{"formula": "Fm-3m TbAs(100)/P42/nmc HfO2(001)", "xc": "r2SCAN+rVV10", "minimum interfacial distance [Å]": 2.29, "interface dipole [eV]": 0.02}
{"formula": "Ru2Si/CdZnTe2(001)", "xc": "r2SCAN meta-GGA", "interfacial energy [J/m²]": 1.40}